First-principles data

At the r2SCAN+rVV10 level, Si2H6 adsorbed on bare cubic TaN(100), distorted (coverage 0.65 per nm², intact) (remark: distant slab atoms move, so it may depend on the cell's size; the thin slab distorts; the surface is metastable, as it has a lower form; at best metastable, as a reacted form is lower in r2SCAN+rVV10) shows a work function shift upon adsorption of 0.11 eV.
According to rev-vdW-DF2, Cu(acac)2 adsorbed on Al-terminated θ-CuAl2(001) precovered with 3.8 CH3 per nm² (1.83 nm² cell, acac: acetylacetonate) (remark: the surface itself rearranges; it may split as it lands; the search may have missed a lower arrangement of the layer) has an adsorbate-induced work function change of -0.75 eV and a maximum harmonic vibrational wavenumber of the adsorbate of 3090 cm^-1.